First-principles data

crystal, case, theory, remark, result
amorphous Al2O3 with 7.2 OH per nm², "reaction O-[C3H9Si]* + MoOF4 → O-MoOF3* + [C3H9Si]F at a full inhibitor layer of (dimethylamino)trimethylsilane (bound by SiMe3(NMe2) + H* → SiC3H9* + C2H7N; 2.7 per nm²), less one molecule per cell,, 1.11 nm² cell", optB88-vdW//r2SCAN+rVV10, not checked against measurements; an unconfirmed saddle; one patch of a glass that a learned potential made; the slab has a lower form, transition-state energy (relative to the separated reactants) -0.51 eV; activation barrier (from the adsorbed state) 0.95 eV
amorphous MoO3 with 4.1 OH/nm² (model of the native oxide on Mo), "reaction Ru(chd)(CO)3 → Ru(chd)(CO)2* + CO (Ru(chd)(CO)3 = tricarbonyl(1,3-cyclohexadiene)ruthenium), 1.46 nm² cell", rev-vdW-DF2//r2SCAN+rVV10, "r2SCAN+rVV10 missed its lab check on barriers; from a constrained structure, not a true saddle; one patch of a glass that a learned potential made", transition-state energy (relative to the separated reactants) 0.17 eV
amorphous hydrogenated silicon carbonitride (a-SiCN:H) containing 39 at.% hydrogen (Si36N22C28H54 model), "reaction Si-C + NH3 → Si-NH2 + H-C of one molecule with one Si-C bond, at one 1.96 Å bond picked for a low transition state, with the attacked Si bonded to 1 N and 3 C, and the leaving C to 1 H and 3 Si at angles of 102°, 111° and 121° to the bond", r2SCAN+rVV10, "barely checked against measurements; the glass is a bond-switching model; probably about 0.2 eV too low, to judge by coupled cluster on molecules", transition-state energy (relative to the free gas and the empty glass) 0.50 eV; activation barrier (from the molecule's lowest state beside the bond) 0.88 eV
amorphous HfO2 with 6.7 OH per nm², "reaction O-H* + Hf(NMe2)4 → O-Hf(NMe2)3* + HNMe2 (Hf(NMe2)4 = tetrakis(dimethylamido)hafnium) at a full inhibitor layer of bis(dimethylamino)dimethylsilane (bound by SiMe2(NMe2)2 + H* → SiC4H12N* + C2H7N; 1.7 per nm²), less one molecule per cell,, 1.19 nm² cell", ωB97M-V//r2SCAN+rVV10, not checked against measurements; one patch of a glass that a learned potential made; other bonds change too, "transition-state energy (relative to the separated reactants) -1.65 eV; shift of the transition-state energy by the inhibitor (inhibited less uninhibited surface, each at its best site) 0.48 eV; reaction energy (from the separated reactants to the adsorbed products) -2.16 eV; reaction energy (from the separated reactants to the separated products) -2.04 eV"
"Si(100)-(2×1) with two H per dimer, one on each dimer atom", "reaction Si-H* + Mo(PhEt)2 → Si-Mo(PhEt)(PhEt·H)* (Mo(PhEt)2 = bis(ethylbenzene)molybdenum), 1.18 nm² cell", rev-vdW-DF2//r2SCAN+rVV10, r2SCAN+rVV10 missed its lab check on barriers; a lower path may exist; a structure isn't fully relaxed; crowded by its periodic images; the saddle may be that of another motion, transition-state energy (relative to the separated reactants) 0.69 eV
Si44N62H26 supercell representing amorphous SiN:H with 20 at% H, "reaction Si-N + H2 → Si-H + H-N of one molecule with one Si-N bond, mean over 3 typical bonds", r2SCAN on r2SCAN+rVV10 geometries, "barely checked against measurements; the glass is a bond-switching model; probably about 0.2 eV too low, to judge by coupled cluster on molecules; at some sites the attacked bond doesn't fully break", transition-state energy (relative to the free gas and the empty glass) 2.61 eV; activation barrier (from the molecule's lowest state beside the bond) 2.32 eV
bare Cu(111), "reaction Hf(NMe2)4 → Hf(NMe2)3* + NMe2* (Hf(NMe2)4 = tetrakis(dimethylamido)hafnium) at a full inhibitor layer of pyridine (bound by pyridine → C5H4N* + ½ H2; 4.7 per nm²), less one molecule per cell,, 1.48 nm² cell", r2SCAN+rVV10, "not checked against measurements; from a constrained structure, not a true saddle; the inhibitors move aside, over an unknown barrier", transition-state energy (relative to the separated reactants) 1.87 eV; activation barrier (from the adsorbed state) 2.85 eV
clean TiN(100), "reaction [C2H2N3]* + MoCl5 → Cl* + [C2H2N3]MoCl4* at a full inhibitor layer of 1,2,4-triazole (bound by triazole → C2H2N3* + ½ H2; 5.6 per nm²), 1.78 nm² cell", optB88-vdW//r2SCAN+rVV10, "not checked against measurements; from a constrained structure, not a true saddle", transition-state energy (relative to the separated reactants) 3.55 eV